First-principles data

Q: What does rev-vdW-DF2 give for Re_3 cluster supported on a MoTe₂ monolayer (lowest-energy structure found, unreacted with the surface) (remark: the same calculation in r2SCAN+rVV10 missed its lab check; rests on an intact structure that is metastable against reacting with the surface; a cluster changed between flat and heaped in this method; the flat form isn't level)?
A: The formation energy per metal atom (reference: bulk metal) is 4.21 eV and the cluster binding energy per atom with respect to atoms in vacuum (> 0 if bound) is 3.88 eV.

Q: What does r2SCAN+rVV10 give for an adsorbed Co4 cluster on otherwise adsorbate-free wurtzite ZnO(101̄0) (lowest-energy structure found, unreacted with the surface) (remark: this method missed its lab check; rests on an intact structure that is metastable against reacting with the surface; the flat form isn't level; the reference is hcp Co, though this method puts fcc lower)?
A: The formation energy per metal atom (reference: bulk metal) is 1.72 eV.

Q: What does r2SCAN+rVV10 give for a 2-atom Nb cluster on bare NiSi(010), in the setting Pnma, whose b is the shortest axis (lowest form found, including any reaction with the surface) (remark: this method missed its lab check; it reacts with the surface, and a lower structure may well be missing; the thin slab distorts; the surface is metastable, as it has a lower form)?
A: The formation energy per metal atom (reference: bulk metal) is 0.05 eV and the cluster binding energy per atom with respect to atoms in vacuum (> 0 if bound) is 6.71 eV.

Q: What does r2SCAN+rVV10 give for a 4-atom Pd cluster on Rh(111) (lowest form found, unreacted with the surface) (remark: this method missed its lab check; a larger cell may hold a lower, longer shape; the slab's magnetism may be an artefact; this method wrongly makes the bulk metal magnetic)?
A: The formation energy per metal atom (reference: bulk metal) is 0.40 eV.